DFT results

Calculations on Sr3CoGaO6 in R-3c (no spin) with r²SCAN yield a volumetric mass density of 5.83 g/cc and an atomisation energy per atom of 5.21 eV atom⁻¹.
With r²SCAN, we obtain for intermetallic HfTiRe in Imma, #74 a volumetric mass density of 12.99 g/cc, an E_hull (compound itself excluded from the hull) of -32 meV atom⁻¹, an atomisation energy per atom of 6.57 eV atom⁻¹ and a DOS at EF of 1.03 per eV per atom.
With r²SCAN, we obtain for intermetallic Ba3Ag4Cd4 in Immm, #71 a volumetric mass density of 6.63 g/cc, an E_hull (compound itself excluded from the hull) of 20 meV atom⁻¹, an atomisation energy per atom of 2.28 eV atom⁻¹ and a DOS at EF of 0.66 per eV per atom.
With GGA-PBEsol, we obtain for Cr3N in P6322 a volumetric mass density of 7.14 g/cc, an E_hull (compound itself excluded from the hull) of 28 meV atom⁻¹ and a DOS at EF of 0.90 per eV per atom.
Calculations on In7SbSe20 in Cm, #8 with r2SCAN+rVV10 yield a volumetric mass density of 5.29 g/cc, an E_hull (compound itself excluded from the hull) of 78 meV atom⁻¹ and an atomisation energy per atom of 3.06 eV atom⁻¹.
Calculations on the barium tantalum oxide Ba5Ta4O15 in P-3m1, #164 with r²SCAN yield a volumetric mass density of 7.94 g/cc, an E_hull (compound itself excluded from the hull) of -41 meV atom⁻¹ and an atomisation energy per atom of 6.84 eV atom⁻¹.
With r2SCANh, we obtain for In15MnSb8P8 in C2, #5 a volumetric mass density of 5.27 g/cc and an E_hull (compound itself excluded from the hull) of 51 meV atom⁻¹.
Calculations on HgCd2SeS2 in Cmc21 with r2SCAN+rVV10 yield a volumetric mass density of 5.98 g/cc, an E_hull (compound itself excluded from the hull) of 29 meV atom⁻¹ and an atomisation energy per atom of 2.62 eV atom⁻¹.
Calculations on InCu2BSe4 in I-4, #82 with r²SCAN yield a volumetric mass density of 5.73 g/cc, an E_hull (compound itself excluded from the hull) of 51 meV atom⁻¹ and an atomisation energy per atom of 3.66 eV atom⁻¹.
With r²SCAN, we obtain for Ti4TaIr in C2/m a volumetric mass density of 9.59 g/cc, an E_hull (compound itself excluded from the hull) of 21 meV atom⁻¹, an atomisation energy per atom of 6.00 eV atom⁻¹ and a DOS at EF of 1.06 per eV per atom.
Calculations on the calcium cobalt ruthenium boride Ca2CoRu3B4 in P-4m2, #115 with r²SCAN yield a volumetric mass density of 5.44 g/cc, an E_hull (compound itself excluded from the hull) of 27 meV atom⁻¹, an atomisation energy per atom of 5.63 eV atom⁻¹ and a DOS at EF of 0.34 per eV per atom.
Calculations on intermetallic U2Fe2Sn in P4/mbm, #127 with r²SCAN yield a volumetric mass density of 12.31 g/cc, an E_hull (compound itself excluded from the hull) of 94 meV atom⁻¹ and an atomisation energy per atom of 4.71 eV atom⁻¹.